GGA-PBE run on orthorhombic CoCuSi2 (Pmn2_1, orthorhombic), (100) facet, 6.8 Å film finished: density of states within about 0.2 eV of the Fermi energy = 0.546 states/eV per atom
r2SCAN meta-GGA run on tetragonal Ru2Pt2NiAl5 (P4mm, tetragonal), (110) facet, 8.7 Å film finished: WF = 4.84 eV
r2SCAN meta-GGA run on tetragonal bismuth oxyselenide (I4/mmm, tetragonal) finished: theoretical smallest direct gap = 1.770 eV
GGA-PBEsol run on β-trisilicon tetranitride, O-for-N substitution (site 1 of 2), 6.25% O finished: a = 7.580 angstrom, unit-cell edge length c = 2.967 angstrom, mean dopant-site bond length (CN = 3) = 1.803 angstrom, per-atom volume change ΔV/V_0 = 0.658 %